{"formula": "triclinic Ag2CuCdCl6", "sg": "P1, No. 1", "xc": "r2SCAN", "nearest neighbours (Cu–Cl) [Å]": 2.30, "nearest neighbours (Cd–Cl) [Å]": 2.51, "nearest neighbours (Ag–Cl) [Å]": 2.57}
{"formula": "monoclinic Na2AgPaBr8", "sg": "P2/m, No. 10", "xc": "r2SCAN+rVV10 shifted to the HSE06 gap", "calculated onset above band gap [eV]": 0.29, "onset of direct absorption at 10 per μm [eV]": 3.27, "direct absorption at 589 nm [per μm]": 0.046, "efficiency of an ideal solar cell 0.5 μm thick by direct absorption [%]": 13.7}
{"formula": "orthorhombic SrNiGa2", "sg": "Cmcm, No. 63", "xc": "r2SCAN", "wavelength (dip in reflectance) [nm]": 500, "reflectance (dip in reflectance) [%]": 37}
{"formula": "GdRh3Si2", "sg": "P6/mmm", "xc": "r2SCAN", "interband ε2 (3 eV)": 9.8, "interband ε2 (5 eV)": 6.9}
{"formula": "triclinic C6H9N3O5", "sg": "P-1, No. 2", "xc": "r2SCAN+rVV10 shifted to the HSE06 gap", "onset of direct absorption at 1 per μm [eV]": 4.10, "calculated onset above band gap [eV]": 0.13, "onset of direct absorption at 10 per μm [eV]": 4.17, "direct absorption at 589 nm [per μm]": 0.00, "efficiency of an ideal solar cell 0.5 μm thick by direct absorption [%]": 0.0}
{"formula": "monoclinic SrMoF5", "sg": "C2/c, No. 15", "xc": "r2SCAN+U", "electron density of states mass [m_e]": 6.5, "effective density of conduction states at 300 K [per cm³]": 4.2e+20, "distance to the next conduction band of its spin [eV]": 0.26, "hole density of states mass [m_e]": 22, "effective density of valence states at 300 K [per cm³]": 2.6e+21, "distance to the next valence band of its spin [eV]": 0.23}
{"formula": "orthorhombic ScMgNi10", "sg": "Pmmm, No. 47", "xc": "r2SCAN", "states at the Fermi level [per eV per atom]": 0.77}
{"formula": "orthorhombic GdThB8", "sg": "Cmmm, No. 65", "xc": "r2SCAN", "calculated band gap [eV]": 0.00}
{"formula": "monoclinic Ba2CdUO6", "sg": "C2/m, No. 12", "xc": "r2SCAN", "formation energy [eV per atom]": -2.97}
{"formula": "trigonal RbNaUCl6", "sg": "P-31c, No. 163", "xc": "HSE06", "sizes of the largest moments within atomic spheres (U) [μB]": 1.88}
{"formula": "monoclinic AcRuO4Cl", "sg": "C2/m, No. 12", "case": "99Ru Mössbauer parameters", "xc": "r2SCAN", "isomer shift against Ru metal (Ru) [mm/s]": 0.43, "quadrupole coupling (Ru) [mm/s]": 0.13, "field gradient Vzz (Ru) [×10²¹ V/m²]": 1.62, "field gradient's asymmetry (Ru)": 0.52}
{"formula": "RhPd4Zn5", "sg": "P4/mmm", "xc": "r2SCAN", "elastic constant (C11) [GPa]": 183, "elastic constant (C12) [GPa]": 178, "elastic constant (C13) [GPa]": 137, "elastic constant (C33) [GPa]": 238, "elastic constant (C44) [GPa]": 86.1, "elastic constant (C66) [GPa]": 96.4}